First-principles data

When ordered Sn0.25Ge0.5Si0.25O2 (space group C2) is calculated with LAK (remark: doubtful: it includes the strain energy of another functional's geometry), the mixing enthalpy with respect to C2 Ge3SiO8 and C2 Sn3SiO8 is -1.850 meV atom⁻¹.